First-principles data

Crystal & Space group & System & Method & Result \\
\hline
Y5RhAu4 & #123 & - & PET-OMAD-S (machine-learned potential) & bulk modulus 94 GPa \\
(11-20) NaCrSe2 surface & #160 & 3.7 Å thick layer & r2SCAN+SOC & computed Eg 0.00 eV \\